DFT results

We ran DFT-HSE06 on a vacancy of B in h-BN (space group P63/mmc) (at the measured lattice, charge -2, spin 1/2, about Cs symmetry, nucleus: B with 3 N at 1.44 to 1.46 Å, 3.8 Å from the atom with the most spin, mean of 2 alike) (remark: in a test radical the isotropic part was over 25% off the all-electron value) and found that its principal ¹¹B hyperfine coupling constant of smallest magnitude is 3.97 MHz, its intermediate-magnitude principal value of the ¹¹B hyperfine tensor is 4.13 MHz, its largest-magnitude principal value of the ¹¹B hyperfine tensor is 6.17 MHz and its core-polarization contribution to the ¹¹B isotropic hyperfine coupling constant is -0.25 MHz.